| compound | symmetry | case | method | remark | result |
|---|---|---|---|---|---|
| Mg2Cd4ZnTe7 | R3m | - | PBEsol | doubtful | mean electronic dielectric constant ε<sub>∞</sub> 7.863; average lattice thermal conductivity at 300 K 3.893 W/m-K; in-plane (⊥ c) lattice thermal conductivity at 300 K 4.151 W/m-K; c-axis lattice thermal conductivity at 300 K 3.377 W/m-K; lattice thermal conductivity (κ<sub>xx</sub> + κ<sub>yy</sub> + κ<sub>zz</sub>)/3 at 300 K with one isotope per element 3.960 W/m-K; directionally averaged long-wavelength refractive index 2.804 |
| BiTl<sub>3</sub>Se<sub>3</sub> | R3m | - | PBEsol | doubtful | mean electronic dielectric constant ε<sub>∞</sub> 15.98; average lattice thermal conductivity at 300 K 0.280 W/m-K; in-plane (⊥ c) lattice thermal conductivity at 300 K 0.314 W/m-K; c-axis lattice thermal conductivity at 300 K 0.213 W/m-K; lattice thermal conductivity (κ<sub>xx</sub> + κ<sub>yy</sub> + κ<sub>zz</sub>)/3 at 300 K with one isotope per element 0.281 W/m-K; directionally averaged long-wavelength refractive index 3.998 |
| Mg<sub>2</sub>BaO<sub>3</sub> | Immm | under 12 GPa | LDA | - | mean electronic dielectric constant ε<sub>∞</sub> 3.850; directionally averaged long-wavelength refractive index 1.962 |
| CaNaBN<sub>2</sub> | I-4m2 | - | EV93 | - | mean electronic dielectric constant ε<sub>∞</sub> 2.916; directionally averaged long-wavelength refractive index 1.708; signed birefringence (n<sub>ε</sub> − n<sub>ω</sub>) 0.177 |